First-principles data

Ti$_3$Nb$_2$B$_6$ in No. 65, Be at an interstitial site (Be$_\text{i}$) / r2SCAN / net spin moment change of the simulation cell after inserting one beryllium atom: 0.00 μB